With r2SCAN+rVV10, we obtain for the reaction O-H* + SiH(NMe2)3 → O-SiH(NMe2)2* + HNMe2 (first ligand exchange) on hydroxylated TiO2 (anatase) (001), 4.7 terminal OH/nm^2 (1.28 nm² cell) a Si–O distance for the bond formed in the reaction, in the product of 1.68 angstrom. With RPBE on rescaled r2SCAN geometries, we obtain for He bound to the Si vacancy in Pd2Si (space group #189) (the lowest of the inequivalent Si sites, He next to 9 Pd) (remark: not checked against measurements) a ZPE-uncorrected E_bind(He_i–vacancy) with attraction taken as positive of 0.93 eV and a He–vacancy binding energy (relative to interstitial He, positive for attraction, with r2SCAN ZPE correction) of 0.94 eV. With DD-PBE0 on HSE06 geometries, we obtain for Ru on Ga's site in zinc-blende GaP (space group F-43m) (charge -1, spin 1, about C3v symmetry, nucleus: Ru with 4 P at 2.27 to 2.32 Å, part of the defect and with the most spin) (remark: the ground state is unsure) a net spin within the atom's Voronoi cell of 1.020 electrons. Calculations on O_i defect in amorphous In-Ga-Zn oxide, cation ratio In:Ga:Zn = 2:1:2 (at a site where it rests at charge 0 as a peroxide ion, with O bonded to Zn at 2.10 Å, In at 2.20 Å, In at 2.23 Å, and O bonded to In at 2.30 Å, In at 2.41 Å, In at 2.44 Å) with r²SCAN (remark: a learned potential made the glass; not checked against measurements, and a related check on crystals missed; a single hole may be bound too weakly; one site in one model) yield a (-/0) level's depth below the conduction band minimum of 0.59 eV, a (2-/-) level's depth below the conduction band minimum of 0.86 eV, a (-/0) level relative to the valence band maximum of 0.68 eV and a (2-/-) level relative to the valence band maximum of 0.42 eV.